Ni (space group Fm-3m)
functional: DFT (PBEsol)
elastic constant C12: 183.8 GPa
elastic constant C44: 147.8 GPa
largest spin moment on one atom: 0.606 μB
lab value: C12 150 GPa (rounded values), C44 118.5 GPa (single crystal, magnetically saturated), ordered moment 0.6 μB (fcc, for Ni, 0 K, neutron diffraction)